DFT results

Crystal & Space group & Case & Functional & Remark & Result \\
\hline
tetragonal Hg2SnSiBi4 & I-4 & - & HSE & - & volume per atom 36 A^3/atom \\
Zr2Ni2GaSb & I-42d & - & PET-OMat-S (machine-learned potential) & - & VRH shear modulus G 70.50 GPa; isotropic Young's modulus in the Voigt–Reuss–Hill (VRH) scheme 177.2 GPa; elastic stiffness c11 235.6 GPa; elastic stiffness c12 67.00 GPa; elastic stiffness c13 64.56 GPa; elastic stiffness c33 228.7 GPa \\
rhombohedral CsRbK2ZnAs2 & R3m & - & GGA-PBEsol & - & volume per atom 39 A^3/atom \\
tetragonal Cu2ZnI4 & I-42m & +1% uniaxial strain parallel to [100] & G0W0+BSE & - & RI at 589 nm (incl. excitons) 2.508 \\
Ta4Se3S5 & Cm & - & vdW-DF2 & doubtful: it includes the strain energy of another functional's geometry & heat of formation -1.1 eV/atom \\
triclinic KHBrI & P1 & - & GGA-PBEsol & doubtful & volume per atom 37 A^3/atom \\
Ga4PAsSb2 & R3m & - & SevenNet-l3i5 (machine-learned potential) & - & incompressibility 52 GPa \\
rhombohedral ordered Mg0.6Zn0.4O & R-3m & +0.8% (0001) biaxial strain & r²SCAN & - & average κL at 300 K 9.740 W m⁻¹ K⁻¹; κL (⊥ c, 300 K) 11.32 W m⁻¹ K⁻¹; c-axis component of the lattice thermal conductivity tensor at 300 K 6.579 W m⁻¹ K⁻¹; Tr(κL)/3 at 300 K with zero isotopic mass variance 9.994 W m⁻¹ K⁻¹ \\